First-principles data

Task: estimate the DFT (r2SCAN) result for NiCs$_2$H$_4$ (I4/mmm).
Answer: convex hull distance ΔE$_{hull}$ 14 meV/atom, cohesive energy 2.44 eV/atom and crystallographic density D$_x$ 3.38 g/cm³

Task: estimate the r²SCAN+rVV10 result for C$_{20}$H$_8$NiS$_{12}$ (P-1).
Answer: d$_{NN}$(C–H) 1.08 Å, nearest-neighbour spacing d(C–C) 1.36 Å, d$_{NN}$(C–S) 1.70 Å and d$_{NN}$(Ni–S) 2.15 Å

Task: estimate the DFT (r2SCAN) result for VNb$_3$C$_2$As$_2$ (P3m1).
Answer: Drude plasma energy ħΩ_p 4.54 eV, Fermi-surface rms average of v$_F$ 5.25 ×10⁵ m/s, product of electrical resistivity ρ and carrier mean free path λ 13.0 ×10⁻¹⁶ Ω m², minimum plasma energy ħω_p 4.35 eV, maximum Drude plasma frequency 4.88 eV and resistivity–mean free path product along the best axis 11.8 ×10⁻¹⁶ Ω m²

Task: estimate the r²SCAN shifted to the HSE06 gap result for PaPb$_2$Li$_3$S$_6$ (C2/m).
Answer: refractive index at 589 nm for light polarized nearly perpendicular to the ab plane 2.55, refractive index n at 7° from [100] (λ = 589 nm) 2.74 and n$_b$(589 nm) 2.78

Q: What does DFT (r2SCAN) give for Al$_3$Y$_3$Ge$_2$ (Cmcm)?
A: The reflectivity (450 nm) is 50 %, the reflectivity (550 nm) is 51 %, the reflectivity (633 nm) is 53 % and the reflectivity (650 nm) is 52 %.

Q: What does DFT (r2SCAN) give for PdRhCa$_3$ (Fmmm)?
A: The absorptive part of the interband relative permittivity at 0.5 eV is 40, the absorptive part of the interband relative permittivity at 0.75 eV is 20, the absorptive part of the interband relative permittivity at 1 eV is 20, the absorptive part of the interband relative permittivity at 1.25 eV is 16, the absorptive part of the interband relative permittivity at 1.5 eV is 11 and the absorptive part of the interband relative permittivity at 2 eV is 12.

Q: What does DFT (r2SCAN) give for Zn$_3$Au$_2$Pt (C2/c)?
A: The ΔE$_f$ is -0.32 eV/atom.

Q: What does r²SCAN + SOC give for TlNa$_2$BO$_3$ (Pmmn)?
A: The r2SCAN band gap with spin-orbit coupling is 2.83 eV.

Task: estimate the DFT (r2SCAN) result for Ga$_2$Zn$_4$Ag (P1).
Answer: density of states at the Fermi level 0.26 per eV per atom

Task: estimate the DFT (r2SCAN) result for FrAsP$_2$O$_8$ (P-3).
Answer: d$_{NN}$(P–O) 1.48 Å, d$_{NN}$(As–O) 1.82 Å and d$_{NN}$(Fr–O) 3.15 Å

Q: What does DFT (r2SCAN) give for Cu$_8$MgSc$_3$ (P3m1)?
A: The density of states at the Fermi level is 0.57 per eV per atom.

Task: estimate the DFT (r2SCAN) result for Pt$_2$Rh$_3$Co (C2/m).
Answer: net spin moment 0.00 μB per atom